Relaxed structures from a DFT study of Mo on Si's site at the 90° Shockley partial in Si (Fd-3m)

They can include metastable forms and reference structures, such as a clean host or a free molecule. Learned potentials proposed many of the starting structures, and made any amorphous part.

The defect in the dipole's cell (MoSi575, charge -2), relaxed in r2SCAN:
576
Lattice="18.8433 -18.9121 -0.0004 21.0148 18.9121 -0.0003 0 0 15.3992" pbc="T T T"
Si 16.459 -12.984 0.038
Si 23.085 -12.985 0.049
Si 18.672 -12.197 0.037
Si 25.258 -12.146 0.046
Si 11.932 -9.844 0.024
Si 18.642 -9.837 0.001
Si 25.232 -9.809 0.005
Si 7.471 -6.654 0.044
Si 29.611 -5.891 0.005
Si 9.703 -5.785 0.043
Si 30.733 3.385 0.036
Si 30.725 5.801 0.025
Si 32.953 6.671 0.035
Si 26.258 9.043 0.002
Si 21.787 9.849 0
Si 28.493 9.859 0.025
Si 15.161 12.174 0.036
Si 21.749 12.21 0.034
Si 17.337 13 0.033
Si 23.965 12.999 0.043
Si 21.004 -16.148 0.093
Si 16.554 -15.345 0.071
Si 29.589 -3.534 0.089
Si 9.693 -3.368 0.067
Si 31.828 -2.946 0.083
Si 5.062 -2.746 0.102
Si 37.965 -0.388 0.14
Si 35.359 2.766 0.077
Si 8.646 2.9 0.132
Si 4.338 3.572 0.1
Si 17.239 15.351 0.079
Si 23.865 15.359 0.082
Si 19.415 16.162 0.08
Si 2.473 0.405 0.176
Si 35.723 0.41 0.173
Si 31.685 -0.635 0.266
Si 4.732 -0.39 0.252
Si 9.086 0.621 0.533
Si 29.567 -0.371 1.138
Si 11.358 0.631 1.43
Si 15.756 -0.393 1.702
Si 13.152 -3.47 1.828
Si 19.92 -3.538 1.85
Si 15.454 -2.738 1.829
Si 22.525 -0.395 1.817
Si 18.022 0.393 1.77
Si 24.842 0.374 1.845
Si 18.298 2.743 1.828
Si 11.776 2.912 1.792
Si 20.539 3.542 1.844
Si 13.991 3.601 1.812
Si 15.296 -9.835 1.926
Si 21.95 -9.84 1.928
Si 28.518 -9.787 1.884
Si 17.526 -9.051 1.92
Si 24.145 -9.024 1.924
Si 17.565 -6.688 1.884
Si 24.175 -6.679 1.894
Si 30.713 -6.745 1.891
Si 19.798 -5.898 1.883
Si 26.377 -5.886 1.881
Si 13.085 -5.85 1.88
Si 26.467 -3.547 1.866
Si 22.161 -2.736 1.859
Si 25.031 2.728 1.856
Si 27.334 3.417 1.898
Si 27.364 5.815 1.891
Si 14.051 5.942 1.854
Si 20.641 5.903 1.876
Si 29.605 6.632 1.946
Si 16.259 6.706 1.874
Si 22.877 6.69 1.886
Si 9.685 6.808 1.872
Si 29.61 9.033 1.946
Si 16.277 9.051 1.912
Si 22.901 9.056 1.918
Si 11.893 9.844 1.882
Si 25.133 9.843 1.928
Si 18.475 9.854 1.918
Si 17.687 -16.141 2.007
Si 19.885 -15.349 2.01
Si 13.093 -13.015 1.964
Si 19.784 -12.992 1.969
Si 15.316 -12.207 1.956
Si 21.982 -12.195 1.967
Si 10.814 -9.021 1.951
Si 10.827 -6.618 1.955
Si 32.906 -5.971 1.968
Si 6.316 -5.886 1.976
Si 32.846 -3.645 2.044
Si 6.241 -3.513 2.014
Si 34.983 -2.763 2.009
Si 8.463 -2.647 2.028
Si 31.94 2.657 1.991
Si 5.436 2.771 2.036
Si 34.16 3.522 1.985
Si 7.566 3.664 2.045
Si 7.508 5.997 1.977
Si 18.433 12.209 1.956
Si 25.104 12.215 1.961
Si 20.632 13.004 1.963
Si 20.526 15.361 2.003
Si 22.724 16.153 2.014
Si 28.577 -2.547 2.053
Si 1.4 -0.398 2.095
Si 34.685 -0.407 2.12
Si 39.004 0.409 2.082
Si 32.434 0.328 2.244
Si 5.801 0.423 2.203
Si 8.082 -0.309 2.392
Mo 28.475 0.012 3.176
Si 12.38 -0.301 3.424
Si 14.675 0.409 3.6
Si 12.027 -2.643 3.744
Si 19.105 -0.4 3.697
Si 21.368 0.397 3.707
Si 15.002 2.753 3.728
Si 10.774 3.763 3.742
Si 20.846 -9.056 3.847
Si 14.172 -9.038 3.845
Si 27.417 -9.043 3.812
Si 14.203 -6.659 3.809
Si 20.88 -6.701 3.813
Si 27.416 -6.724 3.803
Si 29.624 -6.022 3.815
Si 16.456 -5.896 3.802
Si 23.09 -5.9 3.814
Si 29.614 -3.719 3.802
Si 23.207 -3.554 3.79
Si 16.56 -3.534 3.76
Si 18.822 -2.75 3.764
Si 25.406 -2.746 3.778
Si 26.029 -0.456 3.756
Si 28.466 2.416 3.774
Si 21.633 2.75 3.762
Si 17.227 3.539 3.753
Si 23.9 3.529 3.769
Si 17.327 5.896 3.792
Si 23.988 5.895 3.803
Si 10.779 6.068 3.784
Si 19.544 6.696 3.802
Si 26.244 6.661 3.807
Si 12.996 6.752 3.782
Si 26.26 9.044 3.844
Si 12.993 9.074 3.803
Si 19.57 9.056 3.838
Si 15.193 9.841 3.842
Si 21.787 9.847 3.846
Si 21.002 -16.152 3.943
Si 16.536 -15.354 3.923
Si 16.448 -12.994 3.888
Si 23.081 -12.992 3.898
Si 18.663 -12.207 3.887
Si 25.253 -12.157 3.896
Si 11.938 -9.837 3.872
Si 18.633 -9.848 3.85
Si 25.223 -9.823 3.852
Si 7.474 -6.657 3.894
Si 9.705 -5.786 3.893
Si 9.696 -3.369 3.916
Si 31.709 -2.784 3.913
Si 30.941 -0.509 3.921
Si 35.338 2.754 3.925
Si 30.691 3.412 3.873
Si 30.739 5.81 3.87
Si 32.953 6.682 3.88
Si 28.496 9.856 3.872
Si 15.154 12.174 3.885
Si 21.749 12.209 3.882
Si 17.33 13.003 3.885
Si 23.965 12.998 3.89
Si 17.23 15.355 3.928
Si 23.865 15.358 3.932
Si 19.408 16.162 3.935
Si 5.062 -2.747 3.952
Si 37.931 -0.392 4.018
Si 2.473 0.402 4.029
Si 8.648 2.899 3.982
Si 4.336 3.568 3.95
Si 4.732 -0.392 4.103
Si 35.67 0.397 4.06
Si 9.093 0.621 4.383
Si 11.364 0.632 5.278
Si 28.519 -0.668 5.391
Si 24.692 0.366 5.543
Si 15.753 -0.391 5.55
Si 22.428 -0.399 5.631
Si 18.019 0.393 5.614
Si 11.778 2.914 5.641
Si 27.312 3.453 5.61
Si 28.517 -9.796 5.732
Si 30.722 -6.788 5.733
Si 17.555 -6.696 5.733
Si 24.155 -6.706 5.743
Si 13.085 -5.85 5.729
Si 19.787 -5.906 5.731
Si 26.36 -5.943 5.735
Si 26.427 -3.615 5.698
Si 13.152 -3.47 5.678
Si 19.898 -3.547 5.698
Si 15.453 -2.737 5.678
Si 22.13 -2.745 5.695
Si 18.295 2.743 5.674
Si 25.009 2.718 5.679
Si 20.534 3.543 5.685
Si 13.993 3.601 5.661
Si 27.351 5.838 5.724
Si 14.052 5.941 5.702
Si 20.638 5.904 5.722
Si 16.26 6.704 5.722
Si 22.874 6.693 5.727
Si 9.685 6.8 5.723
Si 11.9 9.812 5.734
Si 13.074 -13.028 5.809
Si 19.78 -12.998 5.818
Si 15.303 -12.219 5.806
Si 21.978 -12.204 5.817
Si 21.941 -9.851 5.778
Si 15.287 -9.845 5.775
Si 17.518 -9.06 5.77
Si 10.813 -9.023 5.798
Si 24.136 -9.047 5.776
Si 10.827 -6.619 5.806
Si 6.316 -5.886 5.824
Si 32.885 -5.945 5.795
Si 32.799 -3.602 5.817
Si 28.665 -2.959 5.778
Si 34.945 -2.755 5.844
Si 31.906 2.656 5.805
Si 34.141 3.506 5.835
Si 7.507 5.992 5.826
Si 29.6 6.629 5.784
Si 16.277 9.049 5.759
Si 29.61 9.031 5.798
Si 22.9 9.057 5.765
Si 25.132 9.843 5.771
Si 18.474 9.853 5.767
Si 18.432 12.208 5.803
Si 25.105 12.215 5.808
Si 20.632 13.001 5.811
Si 17.683 -16.145 5.853
Si 19.882 -15.353 5.859
Si 6.243 -3.514 5.863
Si 8.465 -2.647 5.877
Si 1.401 -0.401 5.947
Si 34.436 -0.427 5.913
Si 32.048 0.265 5.924
Si 39.005 0.407 5.931
Si 5.437 2.769 5.885
Si 7.566 3.661 5.895
Si 20.525 15.357 5.85
Si 22.723 16.151 5.863
Si 5.806 0.422 6.051
Si 8.087 -0.309 6.24
Si 12.381 -0.3 7.275
Si 27.84 0.333 7.399
Si 25.605 -0.404 7.538
Si 14.676 0.411 7.452
Si 16.552 -3.537 7.612
Si 23.186 -3.544 7.627
Si 18.813 -2.751 7.616
Si 25.403 -2.76 7.609
Si 12.027 -2.642 7.594
Si 19.087 -0.399 7.552
Si 21.342 0.402 7.555
Si 28.346 2.665 7.587
Si 15 2.757 7.581
Si 21.62 2.755 7.609
Si 17.227 3.537 7.602
Si 23.886 3.534 7.597
Si 10.775 3.761 7.593
Si 17.327 5.893 7.641
Si 23.979 5.9 7.647
Si 10.78 6.066 7.636
Si 13 6.743 7.637
Si 26.234 6.673 7.645
Si 16.444 -12.997 7.735
Si 23.08 -12.996 7.748
Si 18.66 -12.209 7.736
Si 25.253 -12.164 7.747
Si 11.924 -9.853 7.722
Si 18.631 -9.849 7.7
Si 25.221 -9.833 7.704
Si 14.163 -9.05 7.695
Si 20.845 -9.056 7.697
Si 27.419 -9.062 7.666
Si 7.473 -6.655 7.744
Si 14.196 -6.668 7.659
Si 20.875 -6.699 7.663
Si 27.418 -6.747 7.659
Si 29.645 -6.1 7.675
Si 16.45 -5.902 7.653
Si 23.086 -5.898 7.661
Si 9.704 -5.785 7.742
Si 29.656 -3.81 7.692
Si 30.699 3.363 7.723
Si 30.704 5.785 7.722
Si 19.543 6.695 7.65
Si 32.936 6.657 7.732
Si 12.998 9.062 7.661
Si 19.57 9.054 7.686
Si 26.254 9.053 7.694
Si 15.191 9.848 7.682
Si 21.786 9.847 7.694
Si 28.493 9.858 7.721
Si 15.147 12.187 7.711
Si 21.75 12.208 7.729
Si 17.325 13.007 7.727
Si 23.966 12.997 7.738
Si 21.003 -16.154 7.791
Si 16.534 -15.359 7.768
Si 9.696 -3.369 7.766
Si 31.761 -2.883 7.797
Si 5.064 -2.749 7.8
Si 37.869 -0.398 7.821
Si 35.568 0.379 7.827
Si 35.331 2.75 7.761
Si 8.649 2.898 7.833
Si 4.336 3.565 7.799
Si 17.216 15.362 7.762
Si 23.867 15.357 7.778
Si 19.397 16.162 7.772
Si 4.74 -0.392 7.95
Si 2.484 0.402 7.871
Si 31.243 -0.601 8.071
Si 9.094 0.62 8.234
Si 29.026 -0.636 9.111
Si 11.365 0.631 9.13
Si 15.751 -0.393 9.405
Si 26.421 -3.594 9.54
Si 13.15 -3.471 9.529
Si 19.897 -3.543 9.549
Si 15.451 -2.739 9.53
Si 22.37 -0.386 9.506
Si 18.015 0.394 9.474
Si 24.606 0.413 9.481
Si 18.292 2.744 9.527
Si 24.962 2.756 9.539
Si 11.779 2.914 9.493
Si 20.531 3.545 9.538
Si 27.264 3.499 9.528
Si 13.993 3.604 9.518
Si 15.29 -9.84 9.625
Si 21.943 -9.847 9.627
Si 28.52 -9.801 9.589
Si 17.521 -9.056 9.62
Si 10.811 -9.024 9.649
Si 24.139 -9.041 9.624
Si 30.739 -6.805 9.607
Si 17.556 -6.692 9.584
Si 24.159 -6.698 9.59
Si 13.084 -5.852 9.58
Si 19.788 -5.902 9.583
Si 26.365 -5.931 9.576
Si 28.634 -2.908 9.552
Si 22.131 -2.739 9.55
Si 14.051 5.945 9.563
Si 20.636 5.905 9.572
Si 27.329 5.875 9.58
Si 29.592 6.63 9.64
Si 16.261 6.704 9.569
Si 22.871 6.694 9.577
Si 9.687 6.797 9.576
Si 16.277 9.048 9.6
Si 29.606 9.035 9.647
Si 22.899 9.059 9.615
Si 11.907 9.797 9.597
Si 18.475 9.852 9.614
Si 25.129 9.851 9.622
Si 18.431 12.208 9.646
Si 17.684 -16.144 9.696
Si 19.883 -15.352 9.705
Si 13.084 -13.019 9.66
Si 19.781 -12.996 9.666
Si 15.311 -12.212 9.655
Si 21.979 -12.201 9.666
Si 10.825 -6.619 9.656
Si 32.911 -5.979 9.655
Si 6.316 -5.884 9.674
Si 32.851 -3.645 9.705
Si 6.243 -3.513 9.713
Si 34.981 -2.759 9.708
Si 8.465 -2.646 9.727
Si 38.988 0.404 9.733
Si 31.941 2.661 9.676
Si 5.437 2.768 9.735
Si 34.167 3.519 9.682
Si 7.567 3.66 9.745
Si 7.508 5.991 9.678
Si 25.102 12.22 9.659
Si 20.631 13.001 9.657
Si 20.523 15.358 9.69
Si 22.722 16.15 9.705
Si 1.391 -0.402 9.769
Si 34.584 -0.412 9.825
Si 32.29 0.308 9.941
Si 5.806 0.422 9.9
Si 8.087 -0.309 10.091
Si 12.382 -0.301 11.128
Si 28.046 0.325 11.096
Si 25.754 -0.392 11.336
Si 14.679 0.408 11.308
Si 12.027 -2.643 11.445
Si 19.079 -0.398 11.419
Si 21.329 0.409 11.442
Si 28.393 2.667 11.433
Si 15.003 2.753 11.432
Si 10.775 3.761 11.445
Si 18.639 -9.839 11.55
Si 14.167 -9.046 11.546
Si 20.853 -9.046 11.547
Si 27.421 -9.044 11.514
Si 14.197 -6.665 11.51
Si 20.886 -6.687 11.512
Si 27.422 -6.724 11.507
Si 29.639 -6.04 11.512
Si 16.452 -5.9 11.504
Si 23.1 -5.884 11.51
Si 29.641 -3.735 11.507
Si 16.554 -3.536 11.463
Si 23.207 -3.527 11.478
Si 18.816 -2.75 11.472
Si 25.43 -2.737 11.459
Si 21.61 2.76 11.468
Si 17.228 3.539 11.457
Si 23.872 3.549 11.474
Si 17.328 5.897 11.493
Si 23.97 5.912 11.507
Si 10.78 6.066 11.49
Si 19.546 6.694 11.504
Si 26.221 6.691 11.508
Si 12.996 6.755 11.5
Si 12.993 9.079 11.536
Si 19.57 9.054 11.536
Si 26.25 9.067 11.546
Si 15.199 9.828 11.535
Si 21.787 9.846 11.546
Si 21.001 -16.152 11.638
Si 16.553 -15.345 11.617
Si 16.456 -12.985 11.585
Si 23.081 -12.991 11.598
Si 18.671 -12.199 11.585
Si 25.254 -12.157 11.596
Si 11.928 -9.846 11.573
Si 25.225 -9.823 11.553
Si 7.472 -6.653 11.595
Si 9.704 -5.785 11.593
Si 9.695 -3.368 11.617
Si 31.782 -2.893 11.649
Si 5.061 -2.747 11.648
Si 35.357 2.765 11.616
Si 30.728 3.387 11.577
Si 4.335 3.568 11.648
Si 30.715 5.802 11.575
Si 32.948 6.667 11.582
Si 28.493 9.861 11.573
Si 15.168 12.157 11.568
Si 21.748 12.208 11.579
Si 17.339 12.998 11.581
Si 23.964 12.997 11.59
Si 17.243 15.35 11.621
Si 23.863 15.358 11.627
Si 19.419 16.159 11.626
Si 37.963 -0.391 11.678
Si 2.467 0.401 11.708
Si 35.721 0.411 11.693
Si 8.648 2.899 11.684
Si 4.728 -0.392 11.793
Si 31.333 -0.606 11.962
Si 9.091 0.621 12.085
Si 29.082 -0.589 12.933
Si 11.361 0.63 12.981
Si 15.755 -0.393 13.263
Si 22.451 -0.382 13.346
Si 18.021 0.394 13.341
Si 24.727 0.4 13.315
Si 11.778 2.911 13.343
Si 28.518 -9.786 13.439
Si 17.564 -6.686 13.434
Si 24.172 -6.681 13.441
Si 13.085 -5.851 13.431
Si 19.798 -5.895 13.434
Si 26.377 -5.903 13.427
Si 26.453 -3.561 13.395
Si 13.152 -3.47 13.38
Si 19.913 -3.536 13.399
Si 28.669 -2.851 13.418
Si 15.454 -2.738 13.383
Si 22.152 -2.731 13.403
Si 18.295 2.745 13.382
Si 24.987 2.752 13.389
Si 20.535 3.543 13.403
Si 27.28 3.504 13.372
Si 13.993 3.599 13.366
Si 14.054 5.938 13.411
Si 20.638 5.904 13.43
Si 27.337 5.878 13.421
Si 16.262 6.705 13.424
Si 22.873 6.693 13.444
Si 9.687 6.808 13.425
Si 13.098 -13.004 13.512
Si 19.787 -12.99 13.517
Si 15.323 -12.201 13.505
Si 21.985 -12.193 13.516
Si 15.297 -9.831 13.475
Si 21.951 -9.838 13.477
Si 10.813 -9.022 13.5
Si 17.528 -9.049 13.47
Si 24.147 -9.027 13.473
Si 30.704 -6.713 13.485
Si 10.827 -6.617 13.506
Si 32.92 -6.004 13.498
Si 6.313 -5.884 13.525
Si 32.873 -3.687 13.543
Si 31.97 2.689 13.53
Si 34.191 3.538 13.535
Si 7.508 5.998 13.528
Si 29.598 6.635 13.494
Si 16.28 9.049 13.461
Si 29.609 9.038 13.498
Si 22.899 9.058 13.471
Si 25.131 9.845 13.482
Si 11.887 9.865 13.458
Si 18.478 9.851 13.467
Si 18.438 12.205 13.503
Si 25.102 12.217 13.513
Si 20.636 13.001 13.511
Si 20.531 15.358 13.549
Si 17.693 -16.138 13.551
Si 19.89 -15.346 13.557
Si 6.239 -3.511 13.563
Si 34.993 -2.765 13.552
Si 8.461 -2.646 13.577
Si 1.413 -0.398 13.634
Si 34.705 -0.403 13.638
Si 39.025 0.413 13.609
Si 5.435 2.771 13.584
Si 7.565 3.665 13.595
Si 22.728 16.152 13.561
Si 5.795 0.422 13.748
Si 32.469 0.361 13.713
Si 8.078 -0.309 13.939
Si 28.1 0.376 14.914
Si 12.376 -0.302 14.977
Si 25.826 -0.393 15.226
Si 14.67 0.408 15.156
Si 16.562 -3.534 15.313
Si 23.226 -3.519 15.332
Si 18.828 -2.748 15.322
Si 25.453 -2.732 15.324
Si 12.025 -2.643 15.295
Si 19.128 -0.399 15.268
Si 21.405 0.395 15.298
Si 28.398 2.699 15.288
Si 15.002 2.751 15.282
Si 21.637 2.75 15.322
Si 17.226 3.54 15.308
Si 23.904 3.523 15.341
Si 10.773 3.762 15.292
Si 17.327 5.897 15.345
Si 10.779 6.068 15.336
Si 12.995 6.754 15.336
Si 14.17 -9.043 15.396
Si 20.856 -9.042 15.397
Si 27.428 -9.021 15.364
Si 14.201 -6.662 15.36
Si 20.893 -6.683 15.363
Si 27.431 -6.695 15.362
Si 16.456 -5.897 15.354
Si 23.108 -5.876 15.362
Si 23.988 5.892 15.361
Si 19.544 6.697 15.357
Si 26.244 6.656 15.376
Si 12.993 9.078 15.363
Si 19.571 9.056 15.39
Si 15.196 9.84 15.391
